Formula  Symmetry  Case  Functional  Remark  Result
single Al adatom at an A-type step on Al(111) with Cu in every other edge site  -  -  RPBE  the added element's arrangement is assumed  energy at the step's foot relative to the terrace -0.616 eV
α-aluminum fluoride  -  Bi on the Al site, with the pure elements as reservoirs  HSE06 hybrid DFT  not checked against measurements  formation energy with Fermi level at valence band top (charge -2) 25.91 eV
gaseous Cr(CO)5(PH3)  -  name: pentacarbonyl(phosphine)chromium  ωB97M-V//ωB97X-D3(BJ)  not checked against measurements  adiabatic electron affinity (the anion is in loosely held pieces) 0.62 eV; anion vertical detachment energy (the anion is in loosely held pieces) 2.14 eV
2H-aluminum nitride  -  B_Al–C_N center, charge 0, spin 1/2, about C1 symmetry, nucleus: N with 4 Al at 1.87 to 1.90 Å, 3.04 Å from the atom with the most spin  r2SCAN on HSE06 geometries  -  quadrupole coupling eQVzz/h of ¹⁴N 0.36 MHz; net spin on the atom (in its Voronoi cell) 0.052 electrons
N at the O site near the Al0.25Ga0.75N(0001) interface with Al2O3 on top  -  depth 1.0 Å in the amorphous Al2O3 from interface 1 (Ga-polar (0001) Al0.25Ga0.75N/a-Al2O3), site with 2 Al and 1 Ga neighbours  HSE06 hybrid DFT  one site in one model; this method missed its lab check  isotropic N-14 hyperfine coupling of the atom with the most spin (charge state +2) 33.4 MHz
fluorinated bixbyite In2O3(111), with 3.4 F per nm²  -  ligand transfer F* + AlCl(CH3)2 → CH3* + AlFCl(CH3), which hands CH3 to a top In atom (originally bonded to 3 O and 3 F; already with 2 CH3 in place of as many F; already 2.7 Å from its original site), 1.78 nm² cell  rev-vdW-DF2//r2SCAN+rVV10  r2SCAN+rVV10 missed its lab check on barriers; the barrier may be largely the molecule's release from another site  transition-state energy (relative to the separated reactants) -0.69 eV
o-hafnium oxide  Pca21  Y_Hf–v_O center, charge 0, spin 1/2, on the O site with 3 Hf at a mean 2.10 Å, about C1 symmetry, nucleus: O with 4 Hf at 2.04 to 2.25 Å, 5.46 Å from the atom with the most spin  HSE06 hybrid DFT  the electron may be partly the host's own  isotropic ¹⁷O hyperfine coupling a -9.59 MHz; axial ¹⁷O hyperfine coupling b (A∥ = a + 2b) -1.54 MHz; quadrupole coupling eQVzz/h of ¹⁷O -1.12 MHz; field-gradient asymmetry η 0.39; net spin on the atom (in its Voronoi cell) 0.009 electrons; net s spin on the atom (in its PAW sphere) 0.001 electrons
hafnon (hafnium silicate)  -  point defect Co_i  r2SCAN meta-GGA  -  Bader charge of the Co atom (defect charge +3) 1.41 e; Bader charge of the Co atom (defect charge +1) 0.81 e; Bader charge of the Co atom (defect charge 0) 0.28 e; Bader charge of the Co atom (defect charge -1) -0.32 e; Bader charge of the Co atom (defect charge -3) -0.63 e
SiCl3F on the Ni/Si-terminated NiSi(010) surface (b < a < c setting)  -  -  optB88-vdW//rev-vdW-DF2  the same calculation in rev-vdW-DF2 missed its lab check  adsorption energy (negative if bound) -0.48 eV; formation energy (against HF(g), SiH4(g), HCl(g) and H2(g)) -4.25 eV
a 6-atom In cluster on monolayer 1T-SnS2  -  lowest flat-lying form  r2SCAN+rVV10  -  shortest In-In distance within the cluster 3.47 Å; shortest distance to a surface S atom 2.74 Å; net Bader charge on the cluster 3.63 e; net Hirshfeld spin moment on the cluster 0.0 μB; adhesion energy against the free cluster frozen in this shape (positive if bound) 7.28 eV
an N vacancy near the interface of Si3N4 on Si(111)  -  1.2 Å into the amorphous Si3N4 from interface 1, at a site bonded to 3 Si  HISS  one site in one model; one charge is only metastable; the defect moves or rebonds away from this site; the same calculation in HSE06 missed its lab check  transition level above valence band of Si (+1/0) 2.00 eV
α-gallium nitride  -  Cd_Ga–Zn_Ga center, spin-polarized, total moment 1 μB at charge state -1 and 0 μB at charge state -2, not the lowest-energy structure but a metastable one at charge state -2  DD-r2SCAN  the pair isn't bound at some charges; such barriers missed their lab check, and real ones can be far lower  classical capture barrier from the configuration-coordinate curves (electron capture at charge -1) 1.13 eV; Marcus capture barrier (electron capture at charge -1) 1.67 eV; Marcus capture barrier (hole capture at charge -2) 0.66 eV
gas-phase abstraction Sc(Me-amd)Cp2 + H → Sc(CH3NC(CH3)NCH2)Cp2 + H2  -  Me-amd: N,N'-dimethylacetamidinate  ωB97X-D3(BJ)  -  C-H distance (reacting bond in the first reactant) 1.11 Å; C-H Mayer bond order (reacting bond in the first reactant) 0.94; Hirshfeld charge on the Sc in the first reactant 0.42 e; Hirshfeld charge on the C at the reaction site in the first reactant -0.06 e
hexagonal lanthanum oxide  -  point defect N_O, spin-polarized, total moment 0 μB at charge state +1 and 1 μB at charge state 0, not the lowest-energy structure but a metastable one at charge state +1  DD-r2SCAN  one charge is never the lowest (negative U)  mass-weighted displacement ΔQ between the charge states (+1/0) 9.11 amu^½ Å; largest displacement of an atom between the charge states (+1/0) 1.57 Å
H-terminated Ge(001)-(2×1)  -  reaction GeCl2(g) + H* → GeHCl2* (insertion in a surface bond) at a surface Sn atom next to Ge, A = 2.56 nm² per surface cell  r2SCAN+rVV10  not checked against measurements  activation barrier (from the adsorbed state) 0.98 eV; transition-state energy (relative to the separated reactants) 0.15 eV; reverse barrier 1.48 eV; overall barrier (largest rise from any state to a later one) 0.98 eV
low-density amorphous InGaZnO4 (4.75 g/cm³)  -  metal with a share of the trapped electrons at an O vacancy holding one H (charge -1; with two electrons trapped on metals)  r2SCAN ΔSCF  not checked against measurements; a learned potential made the glass; most sites may ionize in a larger cell; some sites aren't minima in HSE06; some sites include a lasting rearrangement of the glass; most sites are probably less stable than at charge +1  scatter (1σ) of the core-level In 3d binding-energy shift (over 30 sites where that is In) 0.41 eV
amorphous In-Ga-Zn-O (In:Ga:Zn = 1:2:1)  -  O atom (bonded to 1 In and 2 Ga; 2.78 Å from the defect) at interstitial H (charge +1; as a hydroxyl; nearest metals Ga at 2.3 Å, Ga at 2.6 Å, In at 2.7 Å, Ga at 2.8 Å and In at 3.0 Å)  r2SCAN meta-GGA  such values missed their lab check; a learned potential made the glass  quadrupole coupling C_Q of ¹⁷O 4.28 MHz; field-gradient asymmetry η 0.47
amorphous In-Ga-Zn oxide (In:Ga:Zn = 1:4:1)  -  Ga atom (bonded to 4 O at 1.82 to 1.89 Å), defect-free, quenched sample 5  LAK on r2SCAN geometries  such values missed their lab check; a learned potential made the glass  quadrupole coupling C_Q of ⁷¹Ga -15.0 MHz
a bilayer of BiTeI (Te-Bi-I from the bottom) on BiTeI (I-Bi-Te from the bottom) sliding from AcB CaB to AcB AbC stacking  -  sites lettered from the bottom, anions in capitals  optB86b-vdW  not checked against measurements; sensitive to the choice of valence shells  interlayer binding energy 20.07 meV/Å²; sliding barrier 30.52 meV per unit cell; sliding barrier per area 1.871 meV/Å²; peak interlayer shear stress 383 MPa
(001) SnF4 surface  -  reaction Sn(dmae)* + 3 F* → Sn vacancy + SnF3(dmae)(g) (dmae = 2-dimethylaminoethoxide) at a top Sn atom (originally bonded to 6 F), surface area of 1.65 nm² per cell  RPBE//r2SCAN+rVV10  not checked against measurements  desorption energy of the etch product 1.51 eV
a-SiO2 of ordinary density, built by bond switching, containing one interstitial Rh atom  -  mean of per-cell minimum-energy sites  r2SCAN meta-GGA  not checked against measurements; the glass is a bond-switching model; inside a band  transition level above valence band (+3/+2) -1.58 eV
4H-silicon carbide  -  point defect Mo_i, 4H polytype, charge +3, spin 3/2, about C3v symmetry, nucleus: Si with 4 C at 1.76 to 2.06 Å and 1 Mo at 2.27 Å, 2.27 Å from the atom with the most spin, mean of 3 alike  r2SCAN on HSE06 geometries  the ground state is unsure; the isotropic part lacks core polarization  isotropic ²⁹Si hyperfine coupling a 10.9 MHz; axial ²⁹Si hyperfine coupling b (A∥ = a + 2b) 0.73 MHz
β-Ga2O3  C2/m  Al on Ga's site next to Ti on Ga's site, charge 0, spin 1/2, on the Ga site with 6 O at a mean 2.00 Å and the Ga site with 6 O at a mean 2.00 Å, about C1 symmetry, nucleus: Al with 6 O at 1.87 to 2.00 Å, part of the defect, 3.04 Å from the atom with the most spin  PBEsol on HSE06 geometries  rough, as it's sensitive to the k-mesh; the isotropic part lacks core polarization  isotropic ²⁷Al hyperfine coupling a 46.8 MHz; axial ²⁷Al hyperfine coupling b (A∥ = a + 2b) 0.81 MHz
reaction Al(N(CH3)2)2(dmap)* → Al(N(CH3)2)(dmap)* + N(CH3)2* on Al/Cu-terminated η2-CuAl(001) (axes b < c < a)  -  dmap: 1-dimethylamino-2-propoxide  RPBE//rev-vdW-DF2  this method puts whole depositions too far uphill  reaction energy (each species adsorbed separately) -0.27 eV
H-terminated Ge(100)-(2×1), one H per dimer atom  -  etch step (*Ge)GeF3 + F(g) → *Ge• + GeF4(g) (F• breaking the last Ge-Ge back bond; once the site has reacted with 2 HF), surface area of 1.28 nm² per cell  rev-vdW-DF2//r2SCAN+rVV10  not checked against measurements; its electronic state is in doubt  reaction energy (from the separated reactants to the adsorbed products, before desorption) -3.15 eV; desorption energy of the gaseous product 0.28 eV
gaseous SiF3(OtBu)  -  name: (tert-butoxy)trifluorosilane  binary-encounter-Bethe (BEB) theory on G0W0 levels//ωB97X-D3(BJ)  not checked against measurements  electron energy at the peak of the ionization cross section 90 eV
amorphous In-Ga-Zn oxide (In:Ga:Zn = 4:2:3)  -  O atom (neighbours Ga at 1.79 Å (which has 4 O), Zn at 1.90 Å (4 O), Zn at 1.90 Å (4 O); 3.62 Å from the defect) at an O vacancy holding one H (charge -1; as H on metal; the missing O was bonded to 1 In, 1 Ga and 1 Zn; nearest metals Ga at 1.8 Å, Zn at 2.5 Å, In at 2.6 Å, Zn at 3.0 Å and In at 3.5 Å)  HSE06 ΔSCF on r2SCAN geometries  not checked against measurements; a learned potential made the glass; it may ionize in a larger cell; metals trap two of the electrons, and in HSE06 such forms are almost never as stable as charge +1; without the cell's charged background, about 0.2 eV higher per unit of positive charge  core-level O 1s binding-energy shift (relative to its element's mean in the defect-free film) -0.51 eV
bare Si(100) in the p(2×2) buckled-dimer reconstruction  -  C atom (in C8H21N2Si; bonded to 3 H and C; one of 6 alike) of reacted SiH2(NHtBu)2 (split into C8H21N2Si (on Si) and H (on Si)), adsorbed at a surface density of 0.42 × 10¹⁴ per cm²  r2SCAN ΔSCF on r2SCAN+rVV10 geometries  not checked against measurements; other products may be lower  core-level C 1s binding-energy shift (relative to C bonded to 3 H and C in gaseous SiH2(NHtBu)2) -0.18 eV; initial-state part of the C 1s shift (relative to C bonded to 3 H and C in gaseous SiH2(NHtBu)2) 1.32 eV; final-state (screening) part of the C 1s shift (relative to C bonded to 3 H and C in gaseous SiH2(NHtBu)2) -1.50 eV
zinc-blende InP  F-43m  Tc on In's site, net spin 1 μB at charge +1 and 0 μB at charge 0  DD-r2SCAN  such barriers missed their lab check, and real ones can be far lower  classical capture barrier from the configuration-coordinate curves (electron capture at charge +1) 1.85 eV; Marcus capture barrier (electron capture at charge +1) 2.16 eV; classical capture barrier from the configuration-coordinate curves (hole capture at charge 0) 0.40 eV; Marcus capture barrier (hole capture at charge 0) 0.35 eV
O vacancy near the HfO2/Ga-terminated GaAs(001) interface  -  0.1 Å into the GaAs from interface 1, the upper cation-terminated (001) face of GaAs against HfO2, total charge 0, reaction: the O vacancy + H2 → 2 H on its cations  r2SCAN+rVV10  one path at one site in one model; not checked against measurements  forward barrier 1.44 eV
the aqueous cleavage of the In-O bond of In(OH)2(H2O)-OIn(OH)2(H2O) (a cluster model of In2O3) by HF  -  3 further explicit waters, etchant at 1 mol/L, a path on which the metal first binds the new group  PBE0-D3(BJ)/SMD//B3LYP-D4  this method missed its lab check; the metal has fewer neighbors than in many solids, so may react far more easily than its film; the metal may hold too few waters; ωB97M-V's barriers on metals are below measured ones; forms with a further bridge, which can be much lower, were left out  Gibbs energy barrier at 25 °C (largest rise from the reactants or any minimum reached first) 38.4 kJ/mol; log10 of the Eyring rate per bond in s⁻¹ (25 °C, 1 mol/L of etchant) 6.1
H adatom on Rh(211) with 1.7 MeCp per nm² preadsorbed  -  in-plane cell area 1.78 nm²  r2SCAN+rVV10//rev-vdW-DF2  the same calculation in rev-vdW-DF2 missed its lab check on clean surfaces; the layer has a lower arrangement that the search missed; the slab's lower magnetic state isn't used; the clean surface's cell may differ in width  change in adsorption energy from the clean surface (positive if weaker) -0.04 eV